Computed values

[AM05] Ag5Pt (Cmmm, No. 65): DOS near E_F (about ±0.2 eV) = 0.272 states/eV per atom
[HSE06] Mg3Y3CuSi2 (P-62m): DOS near E_F (about ±0.2 eV) = 0.190 states/eV per atom
[BLYP] In3Co2Hf3 (P-62m, No. 189): DOS near E_F (about ±0.2 eV) = 0.502 states/eV per atom
[HSE06] Cu6ScY (P4/mmm, No. 123), at the lattice parameters of YScZn6: DOS near E_F (about ±0.2 eV) = 0.499 states/eV per atom
[WC] rutile VO2 (P4_2/mnm, No. 136): DOS near E_F (about ±0.2 eV) = 0.514 states/eV per atom, spin polarization ratio near the Fermi energy = 89.74 %, max. atomic spin moment m_s = 0.895 μB
[PBEsol] RhTi3 (Pm-3m), on the lattice of RhAl3: DOS near E_F (about ±0.2 eV) = 1.700 states/eV per atom, mean Fermi speed = 2.842 10⁵ m/s
[r2SCAN+SOC] Au4Pt (I4/m, No. 87): DOS near E_F (about ±0.2 eV) = 0.334 states/eV per atom
[r2SCAN+SOC] W2RuIr (I4/mmm): DOS near E_F (about ±0.2 eV) = 0.740 states/eV per atom, mean Fermi speed = 5.862 10⁵ m/s
[HSE06] Y2SbTe (R-3m, No. 166): DOS near E_F (about ±0.2 eV) = 0.345 states/eV per atom, mean Fermi speed = 7.547 10⁵ m/s
[r2SCAN] In2GaAs2Sb (P3m1), +1.6% uniaxial strain along [0001]: DOS near E_F (about ±0.2 eV) = 0.049 states/eV per atom, energy difference ΔE with respect to the unstrained lattice = 2.194 meV atom⁻¹, σ_uniaxial (tensile > 0) = 1.534 GPa
[PBEsol] ZrTiMoCu (F-43m): DOS near E_F (about ±0.2 eV) = 0.773 states/eV per atom, mean Fermi speed = 3.636 10⁵ m/s, modulus of rigidity (Hill average) = 56.96 GPa, modulus of elasticity (Hill average) = 152.5 GPa, C11 = 214.3 GPa, C12 = 128.8 GPa
[WC] Ag2Ni3Mg (P-3m1, No. 164), at the lattice parameters of MgPd3Ag2: DOS near E_F (about ±0.2 eV) = 0.859 states/eV per atom
[optPBE-vdW] IrRuMo4W2 (Pmmm, No. 47): DOS near E_F (about ±0.2 eV) = 1.159 states/eV per atom
[HSE06] IrFe4 (I4/m, No. 87): DOS near E_F (about ±0.2 eV) = 0.349 states/eV per atom, spin polarization ratio near the Fermi energy = -36.05 %, max. atomic spin moment m_s = 3.211 μB
[rev-vdW-DF2] Zn2ZrGe (I4/mmm, No. 139): DOS near E_F (about ±0.2 eV) = 0.491 states/eV per atom, mean Fermi speed = 4.844 10⁵ m/s
[rVV10] Zr2SSeTe2 (P3m1, No. 156), [11-20] axis strained uniaxially by -0.5%: DOS near E_F (about ±0.2 eV) = 0.245 states/eV per atom, energy difference ΔE with respect to the unstrained lattice = 0.176 meV atom⁻¹, σ_uniaxial (tensile > 0) = -0.386 GPa
[LDA] orthorhombic WP: DOS near E_F (about ±0.2 eV) = 0.421 states/eV per atom
[LDA] Al3Au2 (P-3m1, No. 164): DOS near E_F (about ±0.2 eV) = 0.279 states/eV per atom
[mBEEF] TiZnB (P-3m1): DOS near E_F (about ±0.2 eV) = 0.320 states/eV per atom
[HSEsol] SnHf2 (Cmmm, No. 65), biaxially strained by -1% in the (100) plane: DOS near E_F (about ±0.2 eV) = 0.443 states/eV per atom, energy difference ΔE with respect to the unstrained lattice = 1.999 meV atom⁻¹, mean in-plane stress σ_∥ (positive = tensile) = -1.592 GPa
[r2SCAN] SnCoLa3 (Pm-3m, No. 221), biaxially strained by +0.8% in the (111) plane: DOS near E_F (about ±0.2 eV) = 0.676 states/eV per atom, energy difference ΔE with respect to the unstrained lattice = 1.283 meV atom⁻¹, mean in-plane stress σ_∥ (positive = tensile) = 0.861 GPa
[HSEsol] RaAg2Cl6 (Immm) (remark: doubtful: it relaxed to a cell whose proportions differ from the given one's by over 8%): DOS near E_F (about ±0.2 eV) = 0.150 states/eV per atom
[HSE06] Zr3MgN (Pmmm, No. 47), [100] axis strained uniaxially by -2.4%: DOS near E_F (about ±0.2 eV) = 0.389 states/eV per atom, energy difference ΔE with respect to the unstrained lattice = 7.648 meV atom⁻¹, σ_uniaxial (tensile > 0) = -5.326 GPa
[AM05] MgFeF6 (R-3) (remark: doubtful: the average over energy may be far from the value at the Fermi level itself, and can even change the other way): DOS near E_F (about ±0.2 eV) = 0.908 states/eV per atom